Calculations on a substitutional nitrogen impurity at the oxygen site ($\mathrm{N_{O}}$) in rutile germanium dioxide (charge +2, spin 1/2, about C1 symmetry, nucleus: Ge with 5 O at 1.83 to 1.91 Å and 1 N at 2.04 Å, 2.04 Å from the atom with the most spin) with DD-PBE0 on HSE06 geometries (remark: this charge is never the stable one) yield a quadrupole coupling eQVzz/h of ⁷³Ge of 14.7 MHz and a net spin on the atom (in its Voronoi cell) of -0.004 electrons.